Crystal	Space group	System	Theory	Remark	Result
HfTiIr2Au2Ga2	P-4m2	-	SG4	-	average DOS within approximately ±0.2 eV of the Fermi level 0.504 states/eV per atom
RbBeAs	P-6m2	-	GGA-PBEsol	-	formation energy -0.34 eV/atom
LaSn	P21/m	-	HISS	-	average DOS within approximately ±0.4 eV of the Fermi level 0.566 states/eV per atom
Br4 I2 Rb2 Te1	I4/m	-	PET-OMat-S (machine-learned potential)	-	formation energy -1.11 eV/atom
intermetallic NbIrCo2	P4/mmm	biaxially strained by -1.6% in the (110) plane	r2SCAN+rVV10	-	volume per atom 12.6 Å3/atom
intermetallic TaNb2Au3	P4/mmm	-	HISS	-	average DOS within approximately ±0.2 eV of the Fermi level 0.449 states/eV per atom
KSbSe2	R-3m	-	r²SCAN	-	CBM effective mass 0.20 mₑ
Cu2ZnGeTe4	I-42m	-3% uniaxial strain along [110]	r²SCAN	without LO-TO splitting	ω_max(Γ) 227 1/cm
LiHfRhPb	F-43m	-	LDA	-	hole eff. mass (directional harmonic avg.) 0.572 mₑ; G_VRH 61.22 GPa; Young's modulus (Voigt–Reuss–Hill average) 160.5 GPa; c11 192.1 GPa; c12 116.1 GPa
PdAlTe4 (palladium aluminum telluride)	C2/m	-2.4% equibiaxial strain in (001), other strain components zero	HSE06	-	average DOS within approximately ±0.2 eV of the Fermi level 0.307 states/eV per atom
intermetallic Ti2CoAl8	P4/mmm	at the lattice parameters of Zr2CoAl8	SCAN	-	average DOS within approximately ±0.4 eV of the Fermi level 0.473 states/eV per atom
HfSi (hafnium monosilicide)	Cmcm	-	r²SCAN	without LO-TO splitting	ω_max(Γ) 418 1/cm
LiSrAs (lithium strontium arsenide)	P4/nmm	-	GGA-PBEsol	-	CBM effective mass 0.17 mₑ
Ga2PbTe4 (gallium lead telluride)	C2/m	-	r²SCAN	-	lowest optical phonon frequency at Γ (imaginary shown as negative) 27.68 1/cm
Ga7As3Sb4	R3m	-	GGA-PBEsol	without LO-TO splitting	ω_max(Γ) 253 1/cm
ordered InAs0.5Sb0.5	P-4m2	-	LDA	-	volume per atom 30.3 Å3/atom
Ge1 Hf2 N1	P63/mmc	biaxially strained by +2.4% in the (0001) plane	SevenNet-l3i5 (machine-learned potential)	-	volume per atom 15.5 Å3/atom
Cd1 Cl6 Cs1 Rb1 Sn1	R3	-	vdW-DF3-opt2	-	CBM effective mass 0.37 mₑ
intermetallic ZrPd2Sn	P63/mmc	-	PET-OMAD-S (machine-learned potential)	-	G_VRH 51.50 GPa; Young's modulus (Voigt–Reuss–Hill average) 138.2 GPa; c11 223.4 GPa; c12 127.2 GPa; c13 96.67 GPa; c33 222.0 GPa
PdAg	Pmmn	-	GGA-PBEsol	without LO-TO splitting	ω_max(Γ) 203 1/cm
BaSnN2 (barium tin nitride)	I-42d	-	DD-r2SCANH+SOC	-	theoretical band gap 2.91 eV
TiCo4Cu3	I4/mmm	-	GGA-PBEsol	-	average DOS within approximately ±0.2 eV of the Fermi level 1.150 states/eV per atom; spin polarisation near the Fermi level -60.71 %; G_VRH 77.53 GPa; Young's modulus (Voigt–Reuss–Hill average) 205.0 GPa; c11 265.6 GPa; c12 175.1 GPa
Ba2 Cl2 F1 H1	P-4m2	-	HSE06	doubtful	hole eff. mass (directional harmonic avg.) 3.725 mₑ
VSe	P63/mmc	-2% uniaxial strain along [0001]	r2SCAN+SOC	not the ground state	average DOS within approximately ±0.2 eV of the Fermi level 0.164 states/eV per atom; maximum atom-resolved spin moment 2.639 μ_B; max. abs. orbital moment on a single atom 0.019 μ_B